transition-state theory with Eckart tunneling on r²SCAN-D4//ωB97X-D3(BJ) run on gas-phase abstraction reaction of H atoms with ZrF4 to give ZrF3 and HF (remark: not checked against measurements) finished: log10 k_HPL at 100 °C (k in cm³/molecule/s) = -20.7, log10 k_HPL at 200 °C (k in cm³/molecule/s) = -18.3, log10 k_HPL at 300 °C (k in cm³/molecule/s) = -16.8, log10 k_HPL at 400 °C (k in cm³/molecule/s) = -15.7
transition-state theory with Eckart tunneling on PBE0-D3(BJ)//ωB97X-D3(BJ) run on the gas-phase protolysis RuOF4 + HCl → RuOClF3 + HF (remark: the same calculation in ωB97M-V missed its lab check on rates; part of the path wasn't followed, so the barrier may be higher) finished: log10 k_HPL at 100 °C (k in cm³/molecule/s) = -18.4, log10 k_HPL at 200 °C (k in cm³/molecule/s) = -17.3, log10 k_HPL at 300 °C (k in cm³/molecule/s) = -16.5, log10 k_HPL at 400 °C (k in cm³/molecule/s) = -15.9
transition-state theory with Eckart tunneling on r²SCAN-D4//ωB97X-D3(BJ) run on gas-phase reaction Ru(C2H5)Cp(CO)2 + Si(NH2)4 → Ru(NHSi(NH2)3)(C2H5)(CO)2 + CpH, second reactant: a molecular model of an amino group; surface modeled: silicon nitride (remark: not checked against measurements; another of the model's groups binds in the highest saddle, which may lie too low) finished: log10 k_HPL at 100 °C (k in cm³/molecule/s) = -26.3, log10 k_HPL at 200 °C (k in cm³/molecule/s) = -24.3, log10 k_HPL at 300 °C (k in cm³/molecule/s) = -22.9, log10 k_HPL at 400 °C (k in cm³/molecule/s) = -21.9
transition-state theory with Eckart tunneling on ωB97M-V//ωB97X-D3(BJ) run on gas-phase reaction Hf(N(CH3)2)3Cp + HOSiH2OSiH2OH → Hf(OSiH2OSiH2OH)(N(CH3)2)3 + CpH, second reactant: a molecular model of a pair of neighbouring silanols; surface modeled: silica (remark: not checked against measurements; a proton relay through the neighboring OH wasn't searched, and can be far lower; another of the model's groups binds in the highest saddle, which may lie too low) finished: log10 k_HPL at 100 °C (k in cm³/molecule/s) = -19.2, log10 k_HPL at 200 °C (k in cm³/molecule/s) = -18.9, log10 k_HPL at 300 °C (k in cm³/molecule/s) = -18.6, log10 k_HPL at 400 °C (k in cm³/molecule/s) = -18.3